Calculated properties

* CuCoIn2Se5 (#122): r2SCAN+rVV10 maximum local moment m_max 2.18 μ_B, magnetization 0.00 T, abs((N_↑ − N_↓)/(N_↑ + N_↓)) at E_F 2 %, min(E_non-FM) − E_FM -118 meV per magnetic atom
* SrSc2IrO6 (#7): r2SCAN meta-GGA density ρ 6.44 g/cm³, E_compound − E_competing phases 82 meV/atom, cohesive energy of the solid 6.19 eV per atom, Fermi-level density of states 0.18 per eV per atom
* ReMnC (P63mc): r2SCAN meta-GGA density ρ 13.48 g/cm³, E_compound − E_competing phases 198 meV/atom, cohesive energy of the solid 6.01 eV per atom, Fermi-level density of states 0.32 per eV per atom
* SrCoSb2S5 (#19): r2SCAN meta-GGA mean atomic volume 23 Å³/atom